First-principles data

Within optB86b-vdW, a bilayer of GaSe-type Ga2SSe (S-Ga-Ga-Se from the bottom) in AbbA BaaB stacking (site letters run upward through the stack, cations lowercase and anions uppercase) (remark: not checked against measurements; sensitive to the choice of valence shells) is found to have an interlayer spacing between the facing atomic planes of 3.206 Å.